Calculated properties

Q: What does HISS give for a regular Si-Si bond with added 2 H near the interface of nitrided SiO2 on Si(001) (1.2 Å into the Si from interface 1) (remark: one site in one model; one charge is only metastable; the same calculation in HSE06 missed its lab check)?
A: The trap energy E$_{T}$ − E$_{V}$ for the +2/0 transition, referenced to the Si valence band is -0.18 eV and the trap energy E$_{T}$ − E$_{V}$ for the +1/0 transition, referenced to the Si valence band is -1.08 eV.